Calculated properties

| formula | symmetry | system | method | remark | result |
|---|---|---|---|---|---|
| gaseous Ti(SiMe3)(OMe)3 | - | name: trimethoxo(trimethylsilyl)titanium | binary-encounter-Bethe (BEB) theory on G0W0 levels//ωB97X-D3(BJ) | not checked against measurements | peak electron-impact total ionization cross section (TICS) 32.8 Å²; electron energy at the ionization cross section maximum 74 eV |
| boundary diffusion of interstitial N along the [001]-axis Σ5 (310) symmetric tilt grain boundary in CsCl-type RuAl | - | - | r²SCAN | not checked against measurements | defect segregation energy with respect to bulk RuAl (negative = bound) -0.65 eV |
| Si2Ti | Cmcm, #63 | S at a vacancy trap on the Ti sublattice, S next to 8 Si, including the vacancy's formation, S taken from S2 gas, removed Ti referred to the pure element | PBEsol on rescaled r²SCAN geometries | not checked against measurements | energy of solution ΔE_sol (ZPE not included) 3.58 eV; solution energy including r2SCAN zero-point energy 3.60 eV |
| surface-bound N atom on the Si-terminated NbSi2(10-12) slab | - | 1.0 N atoms/nm², most stable site | RPBE on rescaled rev-vdW-DF2 geometries | the same calculation in rev-vdW-DF2 missed its lab check on pure metals | adsorption energy for NH3(g) + * → N* + 3/2 H2(g) (negative if exothermic) 0.01 eV |
| amorphous mixed oxide of indium, gallium and zinc in the atomic proportions 1:3:6 | - | Zn atom (with a share of the trapped electrons; neighbours O at 1.98 and 2.07 Å; H at 1.69 Å; nearest metal Ga at 2.58 Å; 1.67 Å from the defect) at an O vacancy with one H 2.9 Å away (charge -1; as H on metal; the missing O was bonded to 1 Ga and 3 Zn; the metals nearest to the vacant site are Zn at 1.7 Å, Ga at 1.7 Å, Zn at 1.7 Å, Zn at 2.6 Å and Zn at 2.9 Å) | r²SCAN | not checked against measurements; a learned potential made the glass; metals trap two of the electrons, and in HSE06 such forms are almost never as stable as charge +1; without the cell's charged background, about 0.2 eV higher per unit of positive charge; with the core hole its sign may differ | initial-state Zn 1s core-level binding energy shift relative to the Zn average in the defect-free film 0.97 eV; initial-state Zn 1s core-level binding energy shift relative to the same atom in the defect-free structure 0.69 eV |
| amorphous SiO2 with 4.1 OH per nm² | - | band of the Mo-Cl stretch of Cl bonded to Mo (mixed with the Mo-O stretch of OH bonded to Mo and Si; 2 modes per cell) at the reacting site before the step O-H* + O-MoCl4* → (O)2MoCl3* + HCl (earlier: MoCl5 binds at O-H and loses Cl as HCl), 1.5 nm² cell | r²SCAN+rVV10 | one small patch, and a learned potential made the glass; less sure, as it couples to atoms that were held | portion of the band attributable to the stated motion 46 % |
| baddeleyite (O2Zr) | - | Zr-site Li, charge -2, spin 1/2, about C1 symmetry, nucleus: Zr with 7 O at 2.03 to 2.25 Å, 2.17 Å from the atom with the most spin | HSE | this charge is never the stable one; the isotropic part lacks core polarization | ⁹¹Zr dipolar hyperfine term T (A∥ = a_iso + 2T) 0.73 MHz |
| ordered Hf0.5Zr0.5O2 | Pc, #7 | Zr-site Al neighboring a H interstitial defect, polar orthorhombic phase, Hf and Zr in alternate (001) planes, charge +1, spin 1/2, about C1 symmetry, nucleus: O with 2 Zr at 2.09 to 2.21 Å, 1 Hf at 2.19 Å and 1 O at 2.28 Å, 2.28 Å from the atom with the most spin | DD-PBE0 on HSE06 geometries | a lower, rearranged state exists | isotropic hyperfine interaction with the oxygen-17 nucleus -51.4 MHz; ¹⁷O anisotropic hfi parameter (A∥ − a)/2 -55.8 MHz; ¹⁷O quadrupolar coupling constant C_Q -4.62 MHz; Voronoi spin population of the atom 0.342 electrons |
| surface-hydroxylated m-HfO2(001) (7.6 OH_br/nm²) | - | surface O atom (bonded to H and 2 Hf, and to Si of the adsorbate; 0.2 Å above the adsorbate-free surface's top heavy atom) beside the adsorbed product of the step O-H* + Si2Cl6 → O-Si(SiCl3)Cl2* + HCl (SiCl3 = trichlorosilyl), coverage 0.95 per nm² | r²SCAN ΔSCF on r²SCAN+rVV10 geometries | its lab check passed, but had no case like this; the product may have lower forms | O 1s BE (vs. E_vac of the adsorbate-free surface, one-point calibration to experiment) 537.87 eV; O 1s core-level shift with respect to the substrate line 2.57 eV; O 1s core-level shift excluding final-state screening, relative to the same line of the substrate 1.59 eV; final-state term of ΔE_B(O 1s) relative to the substrate peak 0.98 eV |
| initially bare rutile GeO2(110), after replacing 2.8 O per nm² by 2 F each | - | 1.07 nm² cell | r²SCAN+rVV10 | from a provisional projection; sensitive to the slab's thickness | ⟨ICOHP⟩ of intact Ge–O back bonds, before modification, surface Ge sites taking up 1 added F -5.55 eV; mean ICOHP per intact Ge–O back bond in the modified surface, surface Ge carrying 1 added F -5.65 eV |
| zinc-blende GaAs | F-43m | Si on As's site next to a vacancy of Ga, in its lowest form at each charge | r²SCAN | the pair may not be bound | relaxation volume of the defect with charge -3, electron chemical potential at the VBM -12.9 Å^3; relaxation volume ΔV_rel of the -3 charge state, Fermi energy at the conduction band edge -66.1 Å^3; rate of change of the formation energy with equibiaxial tensile strain in (001), charge -3, Fermi level at the top of the valence band 67 meV/%; strain derivative of the defect formation energy for uniaxial stress along [110] (tensile strain positive), charge state -3, E_F at the VBM, minimum over defect orientations 12 meV/%; formation energy change per unit tensile strain under [110] uniaxial stress, highest value over orientations, q = -3, E_F at the valence band maximum 53 meV/% |
| hydroxylated β-Ga2O3(010) surface with 5.8 terminal and 5.8 bridging OH groups per nm² | - | O atom (in HO2; bonded to H and O) of the adsorbed product of the step OH* + H2O2 → OOH* + H2O, coverage 0.73 per nm² | r²SCAN ΔSCF on r²SCAN+rVV10 geometries | not checked against measurements; the product may have lower forms; less sure, as electrons probably drifted into a level that the hole pulls down | O 1s CLS vs. gaseous H2O2 (O site bonded to H and O) -2.13 eV; ΔE_FS(O 1s) relative to O bonded to H and O in gas-phase H2O2 -2.19 eV |
| amorphous oxide of In and Ga in the atomic ratio 1:2 | - | In atom (bonded to 6 O at 2.08 to 2.45 Å), defect-free, quenched sample 5 | HSE06 on r²SCAN geometries | such values missed their lab check, which had only other elements; a learned potential made the glass | QCC C_Q for In-115 -276 MHz |
| wurtzite AlN | P63mc, #186 | Al-site Ca neighboring a H interstitial defect, charge +1, spin 1/2, about C1 symmetry, nucleus: N with 4 Al at 1.86 to 1.90 Å, 2.8 Å from the atom with the most spin | HSE | - | a_iso(¹⁴N) 4.08 MHz; axial part b of the ¹⁴N hyperfine interaction (A∥ = a_iso + 2b) 3.35 MHz; quadrupolar coupling constant C_Q for nitrogen-14 -0.10 MHz; η_EFG 0.81; Voronoi spin population of the atom 0.058 electrons; s-orbital spin population in the atom's PAW sphere 0.002 electrons |
| prereaction complex for gas-phase formation of W(CH3O)2Cl3 and HCl from W(CH3O)Cl4 and CH3OH by protonolysis | - | doublet | ωB97X-D3(BJ) | - | H-Cl bond distance (bond that forms during the reaction) 2.38 Å; Mayer bond index of the H-Cl bond that the reaction creates 0.04 |
| Al3Ru2 | I4/mmm, #139 | vacancy-mediated Au diffusion, starting from Au on Al's site and a vacancy of Al, whose lowest pair has Au moved to Ru's site | r²SCAN | not checked against measurements; an upper bound; activation energies built on it missed their lab check | E_m in the (001) plane 1.29 eV; upper bound on the barrier to 3D long-range migration, E_m 2.70 eV; highest transition-state energy among the impurity hops, referenced to the ground-state impurity–vacancy complex 0.25 eV |
| a bilayer of SnSSe (Se-Sn-S from the bottom) on HfSe2 in AbC AcB stacking | - | sites lettered from the bottom, anions in capitals, strained to a common lattice | r²SCAN+rVV10 | not checked against measurements | E_v(Γ) vs. top-surface vacuum level -6.162 eV; fraction of the VBM state localized on layer 1 from the bottom 99 %; fraction of the VBM state localized on layer 2 from the bottom 1 %; conduction band minimum at M relative to the top vacuum level -5.399 eV; layer-resolved CBM weight (layer 1, numbered bottom to top) 3 %; layer-resolved CBM weight (layer 2, numbered bottom to top) 97 % |
| Si3H8 adsorbed on Si-terminated MnP-type RhSi(011) (axes b < a < c) precovered with 4.4 PF3 per nm² | - | 1.58 nm² cell | rev-vdW-DF2 | it may split as it lands | Bader charge on the adsorbate (net) 0.04 e; change in work function due to adsorption 0.03 eV; harmonic ν_max of the adsorbate 2162 cm^-1 |
| gas-phase ion-pair formation e⁻ + Te(NH2)(NEt2) → Te(NEt2)⁺ + NH2⁻ + e⁻ | - | - | ωB97M-V//ωB97X-D3(BJ) | not checked against measurements; a ground state's spin is unsure; spin-contaminated | thermodynamic energy threshold E_thr at 0 K 8.85 eV |
| gas-phase ligand transfer Mo(allyl)Cp(CO)2 + Al(CH3)2Cl → MoCpCl(CO)2 + Al(CH2CHCH2)(CH3)2 | - | - | PW6B95-D3(BJ)//ωB97X-D3(BJ) | not checked against measurements | molar reaction enthalpy Δ_rH at T = 298 K 173.2 kJ mol⁻¹ |
| amorphous mixed oxide of indium, gallium and zinc in the atomic proportions 2:1:3 | - | O atom (bonded to 1 In, 1 Ga and 1 Zn; 2.80 Å from the defect) at an O vacancy (charge +2; the missing O was bonded to 2 In and 2 Zn; nearest metals In at 2.3 Å, In at 2.6 Å, Zn at 2.7 Å, Zn at 3.0 Å and Zn at 3.1 Å) | r²SCAN | such values missed their lab check; a learned potential made the glass | electric quadrupole coupling constant C_Q of the O-17 nucleus 5.39 MHz; quadrupolar asymmetry 0.61 |
| CaF2 | Fm-3m, #225 | Ca-site Re, with the pure elements as reservoirs | HSE | a hybrid suits this metal reservoir poorly; not checked against measurements | energy of formation for net charge 0 with the electron chemical potential at the VBM 11.09 eV; energy of formation for net charge -1 with the electron chemical potential at the VBM 18.50 eV; energy of formation for net charge -2 with the electron chemical potential at the VBM 26.15 eV; energy of formation for net charge -3 with the electron chemical potential at the VBM 35.19 eV; energy of formation for net charge -4 with the electron chemical potential at the VBM 44.61 eV |
| gas-phase dissociation Y(NHMe)3⁻ → Y(NHMe)2⁻ + NHMe | - | - | ωB97M-V//ωB97X-D3(BJ) | not checked against measurements | energy of dissociation at 0 K 3.24 eV |
| hydrogenated amorphous silicon carbide (a-SiC:H, 42 at.% H, Si40C44H60 cell) | - | reaction Si-H + H2S → Si-SH + H2 of one molecule with one Si-H bond, at one 1.48 Å bond picked as typical, with the attacked Si bonded to 1 H, 1 C and 2 Si, and the leaving H to 1 Si, at the transition state | r²SCAN+rVV10 | the glass is a bond-switching model | ν_imag (rest of the glass frozen) 66 cm^-1; internuclear distance r between the attacked silicon and the leaving hydrogen 2.83 Å; distance between the attacked Si and the S of the molecule 3.29 Å; d(S_molecule–H_transferred) 2.47 Å; distance between the leaving H and the transferred H 0.75 Å |